Computed values

crystal & symmetry & system & method & remark & log₁₀ cv for 50% Cl trapping at 100 °C (cv in vacancies per host atom) & log₁₀ cv for 50% Cl trapping at 400 °C (cv in vacancies per host atom) & log₁₀ cv for 50% Cl trapping at 800 °C (cv in vacancies per host atom) \\
\hline
AlTi & No. 123 & Cl bound to the Al vacancy & r²SCAN & not checked against measurements; run without spin, though r2SCAN would give the crystal moments & -47.6 & -26.8 & -17.1 \\